Calculations on the transition-state structure for S diffusing into Ti5Si3(0001) (Si/Ti termination) (θ_S = 2.1 atoms/nm², between the lowest surface minimum and the lowest subsurface minimum at depth ≤ 2.15 Å) with rev-vdW-DF2 yield a maximum displacement of the host atoms of 0.59 Å and a host strain energy E_strain of 1.63 eV.

With rev-vdW-DF2, we obtain for the transition state for diffusion of H into the Si-terminated C49-TiSi2(021) surface (axes a < c < b, the most weakly bound atom of an adsorbed layer of 9.8 H atoms/nm² (8 per cell), with the others left on the surface, between its most stable site on the surface and that up to 2.37 Å deep) (remark: the real surface would probably be partly covered by its own adatoms) a maximum displacement d_max of any host atom in response to all H in the supercell of 0.39 Å and an elastic energy stored in the cell's host lattice by all its hydrogen atoms of 1.31 eV.

With rev-vdW-DF2, we obtain for atomic P on the Si-terminated hexagonal MoSi2(10-11) surface (1.4 P atoms/nm², most stable site) a maximum displacement of the host atoms of 0.15 Å and a host strain energy E_strain of 0.21 eV.

Calculations on interstitial oxygen just below the Co/Si-terminated (100) surface of CoSi (weakest-bound of 8 O_ads per cell (10.3 nm⁻²) taken to its lowest-energy site with depth between 2.15 and 4.3 Å, the rest remaining O_ads) with rev-vdW-DF2 yield a maximum displacement d_max of any host atom in response to all O in the supercell of 0.44 Å and an elastic energy stored in the cell's host lattice by all its oxygen atoms of 3.90 eV.

Calculations on interstitially dissolved subsurface P in TiN(100) (P: 1.4 at./nm², strongest-binding site 2.15–4.3 Å deep) with rev-vdW-DF2 (remark: metastable, as a structure with a displaced host atom lies over 1 eV lower) yield a maximum displacement of the host atoms of 0.92 Å and a host strain energy E_strain of 5.96 eV.

With rev-vdW-DF2, we obtain for subsurface interstitial O under the N-terminated ε-TaN(10-11) surface (the most weakly bound atom of an adsorbed layer of 4.8 O atoms/nm² (4 per cell), with the others left on the surface, most stable site up to 2.15 Å deep) (remark: metastable, as a structure with another adatom moved lies lower) a maximum displacement d_max of any host atom in response to all O in the supercell of 0.14 Å and an elastic energy stored in the cell's host lattice by all its oxygen atoms of 0.84 eV.

Calculations on subsurface interstitial O under the Ru(10-11) surface (the most weakly bound atom of an adsorbed layer of 4.5 O atoms/nm² (3 per cell), with the others left on the surface, most stable site 2.15 to 4.3 Å deep) with rev-vdW-DF2 yield a maximum displacement d_max of any host atom in response to all O in the supercell of 0.37 Å and an elastic energy stored in the cell's host lattice by all its oxygen atoms of 2.14 eV.

Calculations on an adsorbed F atom on NiSi(010) with mixed Ni–Si termination (axes b < a < c, the most weakly bound atom of an adsorbed layer of 5.2 F atoms/nm² (3 per cell), with the others left on the surface, most stable site) with rev-vdW-DF2 yield a maximum displacement d_max of any host atom in response to all F in the supercell of 0.16 Å and an elastic energy stored in the cell's host lattice by all its fluorine atoms of 0.24 eV.

Calculations on atomic C on the Sc-terminated ScSi(010) surface (axes c < a < b, 1.7 C atoms/nm², most stable site) with rev-vdW-DF2 yield a maximum displacement of the host atoms of 0.27 Å and a host strain energy E_strain of 0.48 eV.

Calculations on Mo(111) with subsurface interstitial H (H: 1.9 at./nm², strongest-binding site 2.15–4.3 Å deep) with rev-vdW-DF2 yield a maximum displacement of the host atoms of 0.11 Å and a host strain energy E_strain of 0.20 eV.

With rev-vdW-DF2, we obtain for subsurface interstitial N under the Si-terminated NbSi2(10-12) surface (the most weakly bound atom of an adsorbed layer of 4.9 N atoms/nm² (5 per cell), with the others left on the surface, most stable site up to 2.15 Å deep) a maximum displacement d_max of any host atom in response to all N in the supercell of 1.37 Å and an elastic energy stored in the cell's host lattice by all its nitrogen atoms of 3.89 eV.

With rev-vdW-DF2, we obtain for the transition state for diffusion of Cl into the Al/Rh-terminated RhAl(110) surface (1.3 Cl atoms/nm², between its most stable site on the surface and that 2.15 to 4.3 Å deep) (remark: the saddle leads to a state with a displaced host atom) a maximum displacement of the host atoms of 1.09 Å and a host strain energy E_strain of 4.67 eV.

Calculations on subsurface B_i in ZrSi2(021) (Si termination) (c < a < b setting, B coverage 1.6 nm⁻², lowest-energy site at depth 2.58–5.16 Å) with rev-vdW-DF2 (remark: metastable, as a structure with a displaced host atom lies lower) yield a maximum displacement of the host atoms of 0.20 Å and a host strain energy E_strain of 0.32 eV.

Calculations on subsurface interstitial N under the Al-terminated Al3Ti(110) surface (the most weakly bound atom of an adsorbed layer of 10.0 N atoms/nm² (7 per cell), with the others left on the surface, most stable site up to 2.15 Å deep) with rev-vdW-DF2 (remark: the layer reconstructs the surface, and other reconstructions may be lower; a whole plane shifted sideways, so it may depend on the slab's size; metastable, as a structure with a displaced host atom lies lower) yield a maximum displacement d_max of any host atom in response to all N in the supercell of 1.71 Å and an elastic energy stored in the cell's host lattice by all its nitrogen atoms of 5.67 eV.

With rev-vdW-DF2, we obtain for the P in-diffusion saddle point for the Si termination of TaSi2(10-12) (θ_P = 1.0 atoms/nm², between the lowest surface minimum and the lowest subsurface minimum at depth ≤ 2.15 Å) a maximum displacement of the host atoms of 1.60 Å and a host strain energy E_strain of 4.91 eV.